With DFT (LDA), we obtain for Mo4AlS8 in F-43m (at 4.5 GPa) (remark: doubtful: the smearing may have much effect on the result) a largest atomic spin magnetic moment of 0.000 Bohr magnetons. Calculations on SiO2 in Ima2 (+1% biaxial strain in the (001) plane) with CHGNet 0.3.0 (machine-learned potential) yield a strain energy of 1.297 meV per atom and a mean biaxial stress (tension positive) of 1.080 GPa.